First-principles data

According to optB88-vdW on rev-vdW-DF2 geometries, an ordered monolayer of the carboxylic acid C5H10O2 (R-COOH → RCOO* + ½ H2, R = butyl) on bare RuAl(110) (3.19 molecules per nm², 2 per cell) (remark: not checked against measurements; r2SCAN+rVV10's magnetism here may be an artefact) has a monolayer formation energy per molecule from the uncoated substrate and the vapor (negative values favorable) of -1.88 eV.

At the BEEF-vdW on rev-vdW-DF2 geometries level, an ordered monolayer of the carboxylic acid C19H38O2 (R-COOH → RCOO* + H*, R = octadecyl, H* on a surface anion) on adsorbate-free monoclinic ZrO2(001) surface (3.73 molecules per square nanometre, with 1 in the computational cell) (remark: not checked against measurements; the surface may rebuild to a lower form; includes a rearrangement of the surface) shows a monolayer formation energy per molecule from the uncoated substrate and the vapor (negative values favorable) of -2.75 eV.

At the optB88-vdW on rev-vdW-DF2 geometries level, an ordered monolayer of the phosphonic acid C12H24F3O3P (R-PO(OH)2 → RPO3H* + H*, R = 12,12,12-trifluorododecyl, H* on a surface anion) on uncovered (110) surface of SnO2 with the rutile structure (3.11 molecules per square nanometre, with 2 in the computational cell) (remark: not checked against measurements; sensitive to the slab's thickness; a proton has passed between the heads, so the equation gives their average form) shows a monolayer formation energy per molecule from the uncoated substrate and the vapor (negative values favorable) of -4.77 eV.

At the rev-vdW-DF2 level, an ordered monolayer of the carboxylic acid C7HF5O2 (R-COOH → RCOO* + ½ H2, R = pentafluorophenyl) on clean nickel (111) surface (3.21 molecules per square nanometre, with 2 in the computational cell) (remark: not checked against measurements) shows a monolayer formation energy per molecule from the uncoated substrate and the vapor (negative values favorable) of -1.28 eV, a ΔE_rxn per unit area (vs uncoated surface + gas, negative if exothermic) of -4.1 eV/nm² and a bare-surface work function Φ_0 of 5.36 eV.

At the BEEF-vdW on rev-vdW-DF2 geometries level, an ordered monolayer of the amine C10H6F17N (R-NH2 → RNH2*, R = 1H,1H,2H,2H-perfluorodecyl) on clean (1-102) facet of α-phase Al2O3 (2.74 molecules per square nanometre, with 2 in the computational cell) (remark: not checked against measurements) shows a monolayer formation energy per molecule from the uncoated substrate and the vapor (negative values favorable) of -2.27 eV.

According to r2SCAN+rVV10 on rev-vdW-DF2 geometries, an ordered monolayer of C6H6O (R-OH → RO* + ½ H2, R = phenyl) on adsorbate-free TiN(100) (3.74 molecules per square nanometre, with 1 in the computational cell) (remark: not checked against measurements) has a monolayer formation energy per molecule from the uncoated substrate and the vapor (negative values favorable) of -1.83 eV and a bare-surface work function Φ_0 of 2.80 eV.

According to r2SCAN+rVV10 on rev-vdW-DF2 geometries, an ordered monolayer of the alkyne C20H38 (R-C≡CH → RCC* + ½ H2, R = octadecyl) on bare Ag(111) (3.97 molecules per nm², 2 per cell) (remark: not checked against measurements) has a monolayer formation energy per molecule from the uncoated substrate and the vapor (negative values favorable) of -1.70 eV and a bare-surface work function Φ_0 of 4.55 eV.